Computed values

With r²SCAN+D4, we obtain for AgPS$_3$ in C2/m, no. 12 a heat of formation of -0.24 eV/atom.

With r2SCAN, we obtain for Th$_2$Au in I4/mcm, no. 140 a r2SCAN electron-phonon resistivity at 300 K in the lowest-resistivity direction of 49.54 uOhm cm, a resistivity ratio of the least conductive to the most conductive direction at the r2SCAN level of 1.47, an electrical resistivity due to phonon scattering at 77 K, calculated with Ziman's formula and the r2SCAN functional of 14.46 uOhm cm, a temperature coefficient of the phonon-limited resistivity at 300 K in r2SCAN of 0.339 % per K, a r2SCAN Drude scattering time τ at 300 K of 5.0 fs and a r2SCAN plasma frequency of 3.96 eV.